DFT results

* reactant complex of the gas-phase ligand exchange Ru(CH3)Cp(CO)2 + AlH3 → RuHCp(CO)2 + AlH2(CH3), singlet state: r²SCAN-D4//ωB97X-D3(BJ) (remark: not checked against measurements) enthalpy at 298 K relative to the separated reactants -24.9 kJ/mol
* intermediate of the gas-phase reaction Ru(C2H5)Cp(CO)2 + B(OH)(OSiH3)2 → Ru(OB(OSiH3)2)Cp(CO)2 + C2H6, singlet, whose only reacting bonds are the old Ru-C and the new H-C; second reactant: a molecular model of boron's hydroxyl; surface modeled: silica: PBE0-D3(BJ)//ωB97X-D3(BJ) (remark: not checked against measurements) enthalpy at 298 K relative to the separated reactants 152.9 kJ/mol
* post-reaction complex for the gas-phase ligand metathesis Ni(CH2CHCH2)2 + AlH3 → NiH(CH2CHCH2) + AlH2(CH2CHCH2), singlet state: ωB97M-V//ωB97X-D3(BJ) (remark: not checked against measurements) enthalpy at 298 K relative to the separated reactants -121.0 kJ/mol
* reactant complex of the gas-phase ligand exchange Ni(CH2CHCH2)Cp + Al(CH3)3 → Ni(CH3)Cp + Al(CH2CHCH2)(CH3)2, singlet state: r²SCAN-D4//ωB97X-D3(BJ) (remark: not checked against measurements) enthalpy at 298 K relative to the separated reactants -26.7 kJ/mol
* the reactant complex of the gas-phase abstraction Al(CH3)3 + OH → Al(CH2)(CH3)2 + H2O, doublet: r²SCAN-D4//ωB97X-D3(BJ) (remark: not checked against measurements) enthalpy at 298 K relative to the separated reactants -235.9 kJ/mol
* product complex of the gas-phase ligand exchange Pt(CH3)2(cod) + BH3 → PtH(CH3)(cod) + BH2CH3, singlet; cod: 1,5-cyclooctadiene: PW6B95-D3(BJ)//ωB97X-D3(BJ) (remark: not checked against measurements) enthalpy at 298 K relative to the separated reactants -138.5 kJ/mol
* the reactant complex of the gas-phase reaction MoOCl4 + Si(OOH)(OSiH3)3 → MoO(OOSi(OSiH3)3)Cl3 + HCl, singlet; second reactant: a molecular model of a hydroperoxide; surface modeled: silica: r²SCAN-D4//ωB97X-D3(BJ) (remark: not checked against measurements) enthalpy at 298 K relative to the separated reactants -54.1 kJ/mol
* entrance-channel complex of the protolysis AlCl3(g) + HN(CH3)2(g) → Al(N(CH3)2)Cl2(g) + HCl(g), singlet state: PBE0-D3(BJ)//ωB97X-D3(BJ) (remark: not checked against measurements) enthalpy at 298 K relative to the separated reactants -181.8 kJ/mol
* encounter complex for gas-phase conversion of SnCl2 and Al(CH3)3 into Sn(CH3)Cl and Al(CH3)2Cl by ligand exchange, singlet state: ωB97M-V//ωB97X-D3(BJ) (remark: not checked against measurements) enthalpy at 298 K relative to the separated reactants -15.1 kJ/mol
* reactant complex of the gas-phase reaction Mo(MeCp)(CO)(NO) + HOSiH2OSiH2OH → MoH(OSiH2OSiH2OH)(MeCp)(CO)(NO), singlet; second reactant: a molecular model of a pair of neighbouring silanols; surface modeled: silica: PW6B95-D3(BJ)//ωB97X-D3(BJ) (remark: not checked against measurements) enthalpy at 298 K relative to the separated reactants -166.9 kJ/mol
* product complex of the gas-phase ligand exchange InCp + Al(CH3)3 → In(CH3) + Al(CH3)2Cp, singlet state: ωB97M-V//ωB97X-D3(BJ) (remark: not checked against measurements) enthalpy at 298 K relative to the separated reactants 55.6 kJ/mol
* the reactant complex of the gas-phase reaction CH3C(O)OH + SiH(NH2)3 → H2 + Si(NH2)3(OC(O)(CH3)), singlet; second reactant: a molecular model of a hydride on nitride; surface modeled: silicon nitride: PW6B95-D3(BJ)//ωB97X-D3(BJ) (remark: not checked against measurements) enthalpy at 298 K relative to the separated reactants -40.5 kJ/mol
* gas-phase pre-insertion complex of Al(CH3)2Cl and SiF2 leading to Al(SiF2CH3)(CH3)Cl, singlet state: PW6B95-D3(BJ)//ωB97X-D3(BJ) (remark: not checked against measurements) enthalpy at 298 K relative to the separated reactants -82.6 kJ/mol
* pre-reaction complex for the gas-phase abstraction reaction WF5 + H → WF4 + HF, singlet state: PW6B95-D3(BJ)//ωB97X-D3(BJ) (remark: not checked against measurements; strong spin-orbit coupling is left out) enthalpy at 298 K relative to the separated reactants -202.0 kJ/mol
* product complex of the gas-phase ligand exchange Mo(CH2CHCH2)Cp(CO)2 + SiH2Cl2 → MoCpCl(CO)2 + SiH2ClCH2CHCH2, singlet state: r²SCAN-D4//ωB97X-D3(BJ) (remark: not checked against measurements) enthalpy at 298 K relative to the separated reactants 17.4 kJ/mol
* reactant complex of the gas-phase abstraction Ni(tmeda)Cl2 + H → Ni(tmeda)Cl + HCl, doublet; tmeda: tetramethylethylenediamine: ωB97M-V//ωB97X-D3(BJ) (remark: not checked against measurements) enthalpy at 298 K relative to the separated reactants -101.6 kJ/mol
* the reactant complex of the gas-phase reaction Si(CH3)2(N(CH3)2)2 + SiH3NHSiH3 → Si(CH3)2(N(CH3)2)(N(SiH3)2) + HN(CH3)2, singlet; second reactant: a molecular model of an imide bridge; surface modeled: silicon nitride: PBE0-D3(BJ)//ωB97X-D3(BJ) (remark: not checked against measurements) enthalpy at 298 K relative to the separated reactants -31.9 kJ/mol
* the reactant complex of the gas-phase reaction MoCl5 + cyclo[OSiH2OSiH2OSiH2OSiH2] → Mo(OSiH2OSiH2OSiH2OSiH2Cl)Cl4, doublet; second reactant: a molecular model of a siloxane ring of four Si; surface modeled: silica: ωB97M-V//ωB97X-D3(BJ) (remark: not checked against measurements) enthalpy at 298 K relative to the separated reactants -36.3 kJ/mol
* reactant complex of the gas-phase reaction Ru(EtCp)(dmpd) + Si(OH)(NH2)3 → Ru(OSi(NH2)3)(dmpd) + EtCpH, singlet; second reactant: a molecular model of a silanol on nitride; surface modeled: silicon nitride; EtCpH: 1-ethylcyclopentadiene, dmpd: 2,4-dimethylpentadienyl: r²SCAN-D4//ωB97X-D3(BJ) (remark: not checked against measurements) enthalpy at 298 K relative to the separated reactants -34.2 kJ/mol
* the reactant complex of the gas-phase protolysis WCl5 + HN(CH3)2 → W(N(CH3)2)Cl4 + HCl, doublet: ωB97M-V//ωB97X-D3(BJ) (remark: not checked against measurements; strong spin-orbit coupling is left out) enthalpy at 298 K relative to the separated reactants -131.7 kJ/mol
* the reactant complex of the gas-phase insertion ScCl3 + SiF2 → Sc(SiClF2)Cl2, singlet: PW6B95-D3(BJ)//ωB97X-D3(BJ) (remark: not checked against measurements) enthalpy at 298 K relative to the separated reactants -109.8 kJ/mol
* product complex of the gas-phase ligand exchange Pt(MeCp)(CH3)3 + AlH(CH3)2 → PtH(MeCp)(CH3)2 + Al(CH3)3, singlet state: PBE0-D3(BJ)//ωB97X-D3(BJ) (remark: not checked against measurements) enthalpy at 298 K relative to the separated reactants -105.2 kJ/mol
* product complex of the gas-phase reaction HF + Si(OH)3(Si(OH)3) → SiH(OH)3 + SiF(OH)3, singlet; second reactant: a molecular model of an oxygen vacancy, which is an Si-Si bond; surface modeled: silica: PBE0-D3(BJ)//ωB97X-D3(BJ) (remark: not checked against measurements) enthalpy at 298 K relative to the separated reactants -206.1 kJ/mol
* the product complex of the gas-phase ligand exchange PtCl2(CO)2 + AlH3 → PtHCl(CO)2 + AlH2Cl, singlet: PBE0-D3(BJ)//ωB97X-D3(BJ) (remark: not checked against measurements) enthalpy at 298 K relative to the separated reactants -174.6 kJ/mol
* the reactant complex of the gas-phase ligand exchange SiH3N(CH3)2 + BH3 → SiH4 + BH2N(CH3)2, singlet: PBE0-D3(BJ)//ωB97X-D3(BJ) (remark: not checked against measurements) enthalpy at 298 K relative to the separated reactants -138.5 kJ/mol
* the reactant complex of the gas-phase protolysis MoO2Cl2 + (CH3)2NNH2 → MoO2(CH3N(CH3)NH)Cl + HCl, singlet: r²SCAN-D4//ωB97X-D3(BJ) (remark: not checked against measurements) enthalpy at 298 K relative to the separated reactants -87.8 kJ/mol
* reactant complex of the gas-phase abstraction Rh(acac)(cod) + H → Rh(CH3C(O)CHC(CH2)O)(cod) + H2, doublet; acac: acetylacetonate, cod: 1,5-cyclooctadiene: PW6B95-D3(BJ)//ωB97X-D3(BJ) (remark: not checked against measurements) enthalpy at 298 K relative to the separated reactants -93.1 kJ/mol
* the reactant complex of the gas-phase reaction MoO2Br2 + Si(OH)(CH3)(OSiH3)2 → MoO(OSi(CH3)(OSiH3)2)(OH)Br2, singlet; second reactant: a molecular model of a silanol beside a methyl; surface modeled: a low-k organosilicate: ωB97M-V//ωB97X-D3(BJ) (remark: not checked against measurements) enthalpy at 298 K relative to the separated reactants -46.7 kJ/mol
* intermediate of the gas-phase ligand exchange Mo(N(CH3)2)4 + BH3 → MoH(N(CH3)2)3 + BH2N(CH3)2, singlet, both breaking and forming bonds present: PW6B95-D3(BJ)//ωB97X-D3(BJ) (ωB97X-V for some structures) (remark: not checked against measurements) enthalpy at 298 K relative to the separated reactants -194.3 kJ/mol
* gas-phase adduct of Ga(CH3)3 with SiH3N(CH3)2 preceding ligand exchange to Ga(N(CH3)2)(CH3)2 and SiH3CH3, singlet state: PBE0-D3(BJ)//ωB97X-D3(BJ) (remark: not checked against measurements) enthalpy at 298 K relative to the separated reactants -64.0 kJ/mol
* reactant complex of the gas-phase reaction Hf(CH3O)(MeCp)2(CH3) + C6H5OH → Hf(OC6H5)(CH3O)(MeCp)(CH3) + MeCpH, singlet; second reactant: a molecular model of a phenolic hydroxyl; surface modeled: an oxidised carbon mask, or a resist; MeCpH: 1-methylcyclopentadiene: r²SCAN-D4//ωB97X-D3(BJ) (remark: not checked against measurements) enthalpy at 298 K relative to the separated reactants -40.4 kJ/mol
* the reactant complex of the gas-phase silylation IrCl3 + Si2H6 → Ir(SiH3)Cl2 + SiH3Cl, triplet: PW6B95-D3(BJ)//ωB97X-D3(BJ) (remark: not checked against measurements; strong spin-orbit coupling is left out) enthalpy at 298 K relative to the separated reactants -128.6 kJ/mol